Simulation summary

We ran r²SCAN+rVV10 on amorphous P8Se92 (remark: a learned potential made the glass) and found that its harmonic heat capacity (100 K) is 0.233 J/(g K), its harmonic heat capacity (150 K) is 0.274 J/(g K), its harmonic heat capacity (200 K) is 0.295 J/(g K), its harmonic heat capacity (250 K) is 0.307 J/(g K), its harmonic heat capacity (300 K) is 0.314 J/(g K) and its harmonic heat capacity (400 K) is 0.321 J/(g K).
When Cu20Nb15Ni20Ti30Zr15 metallic glass is calculated with DFT (r2SCAN) (remark: a learned potential made the glass), the harmonic heat capacity (500 K) is 0.367 J/(g K) and the harmonic heat capacity (600 K) is 0.370 J/(g K).
When B20Co8Fe60P12 metallic glass is calculated with DFT (r2SCAN) (remark: a learned potential made the glass), the harmonic heat capacity (500 K) is 0.530 J/(g K) and the harmonic heat capacity (600 K) is 0.540 J/(g K).
We ran r²SCAN+rVV10 on a-Si0.91Zr0.09OxNy (N/(N+O) = 0.5) (remark: a learned potential made the glass) and found that its harmonic heat capacity (100 K) is 0.194 J/(g K), its harmonic heat capacity (150 K) is 0.333 J/(g K), its harmonic heat capacity (200 K) is 0.457 J/(g K), its harmonic heat capacity (250 K) is 0.564 J/(g K), its harmonic heat capacity (300 K) is 0.654 J/(g K) and its harmonic heat capacity (400 K) is 0.789 J/(g K).
We ran r²SCAN+rVV10 on a-Ge45Sb17Se28Te10 (remark: a learned potential made the glass) and found that its harmonic heat capacity (100 K) is 0.205 J/(g K), its harmonic heat capacity (150 K) is 0.240 J/(g K), its harmonic heat capacity (200 K) is 0.257 J/(g K), its harmonic heat capacity (250 K) is 0.265 J/(g K), its harmonic heat capacity (300 K) is 0.270 J/(g K) and its harmonic heat capacity (400 K) is 0.276 J/(g K).
We ran r²SCAN+rVV10 on a-Sn0.58Zn0.23In0.19O1.675 (remark: a learned potential made the glass) and found that its harmonic heat capacity (500 K) is 0.453 J/(g K) and its harmonic heat capacity (600 K) is 0.467 J/(g K).
When B20Fe61P19 metallic glass is calculated with DFT (r2SCAN) (remark: a learned potential made the glass), the harmonic heat capacity (500 K) is 0.551 J/(g K) and the harmonic heat capacity (600 K) is 0.562 J/(g K).
We ran r²SCAN+rVV10 on a-Zr0.43Ti0.38Nb0.19O2.095 (remark: a learned potential made the glass) and found that its harmonic heat capacity (500 K) is 0.629 J/(g K) and its harmonic heat capacity (600 K) is 0.651 J/(g K).
We ran DFT (r2SCAN) on B26Fe66Ga8 metallic glass (remark: a learned potential made the glass) and found that its harmonic heat capacity (100 K) is 0.229 J/(g K), its harmonic heat capacity (150 K) is 0.330 J/(g K), its harmonic heat capacity (200 K) is 0.394 J/(g K), its harmonic heat capacity (250 K) is 0.436 J/(g K), its harmonic heat capacity (300 K) is 0.464 J/(g K) and its harmonic heat capacity (400 K) is 0.497 J/(g K).
When a-C54N14O10Si22 (mass density 2.592 g cm⁻³) is calculated with r²SCAN+rVV10 (remark: a learned potential made the glass), the harmonic heat capacity (500 K) is 1.08 J/(g K) and the harmonic heat capacity (600 K) is 1.19 J/(g K).
When Mo45Ni55 metallic glass is calculated with DFT (r2SCAN) (remark: a learned potential made the glass), the harmonic heat capacity (100 K) is 0.194 J/(g K), the harmonic heat capacity (150 K) is 0.254 J/(g K), the harmonic heat capacity (200 K) is 0.283 J/(g K), the harmonic heat capacity (250 K) is 0.299 J/(g K), the harmonic heat capacity (300 K) is 0.308 J/(g K) and the harmonic heat capacity (400 K) is 0.317 J/(g K).
We ran r²SCAN+rVV10 on a-Se0.75Sb0.25 (remark: a learned potential made the glass) and found that its harmonic heat capacity (500 K) is 0.274 J/(g K) and its harmonic heat capacity (600 K) is 0.276 J/(g K).
We ran r²SCAN+rVV10 on amorphous Si84Ba6B5La5 oxynitride with 22% N (remark: a learned potential made the glass) and found that its harmonic heat capacity (500 K) is 0.807 J/(g K) and its harmonic heat capacity (600 K) is 0.861 J/(g K).
When amorphous Sn76Mg24 oxide is calculated with r²SCAN+rVV10 (remark: a learned potential made the glass), the harmonic heat capacity (100 K) is 0.164 J/(g K), the harmonic heat capacity (150 K) is 0.253 J/(g K), the harmonic heat capacity (200 K) is 0.324 J/(g K), the harmonic heat capacity (250 K) is 0.377 J/(g K), the harmonic heat capacity (300 K) is 0.416 J/(g K) and the harmonic heat capacity (400 K) is 0.465 J/(g K).
We ran r²SCAN+rVV10 on amorphous Zr56Hf44 oxide (remark: a learned potential made the glass) and found that its harmonic heat capacity (500 K) is 0.414 J/(g K) and its harmonic heat capacity (600 K) is 0.427 J/(g K).
When a-Si0.71Ca0.19B0.1OxNy (N/(N+O) = 0.71) is calculated with r²SCAN+rVV10 (remark: a learned potential made the glass), the harmonic heat capacity (100 K) is 0.218 J/(g K), the harmonic heat capacity (150 K) is 0.368 J/(g K), the harmonic heat capacity (200 K) is 0.500 J/(g K), the harmonic heat capacity (250 K) is 0.614 J/(g K), the harmonic heat capacity (300 K) is 0.709 J/(g K) and the harmonic heat capacity (400 K) is 0.851 J/(g K).
We ran r²SCAN+rVV10 on a-Ta0.43Zr0.38Ti0.19O2.215 (remark: a learned potential made the glass) and found that its harmonic heat capacity (100 K) is 0.152 J/(g K), its harmonic heat capacity (150 K) is 0.232 J/(g K), its harmonic heat capacity (200 K) is 0.295 J/(g K), its harmonic heat capacity (250 K) is 0.343 J/(g K), its harmonic heat capacity (300 K) is 0.378 J/(g K) and its harmonic heat capacity (400 K) is 0.424 J/(g K).
We ran DFT (r2SCAN) on B20Co10Fe57P13 metallic glass (remark: a learned potential made the glass) and found that its harmonic heat capacity (100 K) is 0.235 J/(g K), its harmonic heat capacity (150 K) is 0.340 J/(g K), its harmonic heat capacity (200 K) is 0.406 J/(g K), its harmonic heat capacity (250 K) is 0.449 J/(g K), its harmonic heat capacity (300 K) is 0.477 J/(g K) and its harmonic heat capacity (400 K) is 0.510 J/(g K).
When a-Ge27Se26Si42Te5 is calculated with r²SCAN+rVV10 (remark: a learned potential made the glass), the harmonic heat capacity (500 K) is 0.408 J/(g K) and the harmonic heat capacity (600 K) is 0.414 J/(g K).
When a-Si0.72P0.28O2.14 is calculated with r²SCAN+rVV10 (remark: a learned potential made the glass), the harmonic heat capacity (500 K) is 0.963 J/(g K) and the harmonic heat capacity (600 K) is 1.03 J/(g K).
When amorphous Fe60P23Co17 is calculated with DFT (r2SCAN) (remark: a learned potential made the glass), the harmonic heat capacity (500 K) is 0.474 J/(g K) and the harmonic heat capacity (600 K) is 0.479 J/(g K).
When a-Ta0.72Ga0.17Hf0.11O2.275 is calculated with r²SCAN+rVV10 (remark: a learned potential made the glass), the harmonic heat capacity (500 K) is 0.362 J/(g K) and the harmonic heat capacity (600 K) is 0.375 J/(g K).
We ran r²SCAN+rVV10 on amorphous Si71H19O10 at 2.207 g/cm³ (remark: a learned potential made the glass) and found that its harmonic heat capacity (100 K) is 0.306 J/(g K), its harmonic heat capacity (150 K) is 0.478 J/(g K), its harmonic heat capacity (200 K) is 0.615 J/(g K), its harmonic heat capacity (250 K) is 0.717 J/(g K), its harmonic heat capacity (300 K) is 0.793 J/(g K) and its harmonic heat capacity (400 K) is 0.892 J/(g K).
We ran r²SCAN+rVV10 on a-Ge31S36Se33 (remark: a learned potential made the glass) and found that its harmonic heat capacity (100 K) is 0.238 J/(g K), its harmonic heat capacity (150 K) is 0.302 J/(g K), its harmonic heat capacity (200 K) is 0.340 J/(g K), its harmonic heat capacity (250 K) is 0.363 J/(g K), its harmonic heat capacity (300 K) is 0.377 J/(g K) and its harmonic heat capacity (400 K) is 0.392 J/(g K).
We ran r²SCAN+rVV10 on a-Si0.75P0.11Mg0.08K0.06O1.885 (remark: a learned potential made the glass) and found that its harmonic heat capacity (100 K) is 0.278 J/(g K), its harmonic heat capacity (150 K) is 0.426 J/(g K), its harmonic heat capacity (200 K) is 0.550 J/(g K), its harmonic heat capacity (250 K) is 0.653 J/(g K), its harmonic heat capacity (300 K) is 0.740 J/(g K) and its harmonic heat capacity (400 K) is 0.873 J/(g K).
When a-Si0.65Al0.18B0.17OxNy (N/(N+O) = 0.64) is calculated with r²SCAN+rVV10 (remark: a learned potential made the glass), the harmonic heat capacity (500 K) is 1.00 J/(g K) and the harmonic heat capacity (600 K) is 1.08 J/(g K).
When a-Al0.73Ge0.27O1.635 is calculated with r²SCAN+rVV10 (remark: a learned potential made the glass), the harmonic heat capacity (100 K) is 0.210 J/(g K), the harmonic heat capacity (150 K) is 0.354 J/(g K), the harmonic heat capacity (200 K) is 0.479 J/(g K), the harmonic heat capacity (250 K) is 0.581 J/(g K), the harmonic heat capacity (300 K) is 0.662 J/(g K) and the harmonic heat capacity (400 K) is 0.774 J/(g K).
We ran DFT (r2SCAN) on amorphous Co82Zr7B6P5 (remark: a learned potential made the glass; some cells are partly ordered) and found that its harmonic heat capacity (500 K) is 0.422 J/(g K) and its harmonic heat capacity (600 K) is 0.427 J/(g K).
When amorphous Ga7Te78Se15 is calculated with r²SCAN+rVV10 (remark: a learned potential made the glass), the harmonic heat capacity (100 K) is 0.176 J/(g K), the harmonic heat capacity (150 K) is 0.195 J/(g K), the harmonic heat capacity (200 K) is 0.203 J/(g K), the harmonic heat capacity (250 K) is 0.207 J/(g K), the harmonic heat capacity (300 K) is 0.209 J/(g K) and the harmonic heat capacity (400 K) is 0.211 J/(g K).
We ran r²SCAN+rVV10 on a-La0.59Al0.31Hf0.1O1.55 (remark: a learned potential made the glass) and found that its harmonic heat capacity (500 K) is 0.432 J/(g K) and its harmonic heat capacity (600 K) is 0.445 J/(g K).
We ran r²SCAN+rVV10 on amorphous Zn54Sn46 oxide (remark: a learned potential made the glass) and found that its harmonic heat capacity (500 K) is 0.490 J/(g K) and its harmonic heat capacity (600 K) is 0.504 J/(g K).
When amorphous Sb12Te49Se39 is calculated with r²SCAN+rVV10 (remark: a learned potential made the glass), the harmonic heat capacity (500 K) is 0.229 J/(g K) and the harmonic heat capacity (600 K) is 0.229 J/(g K).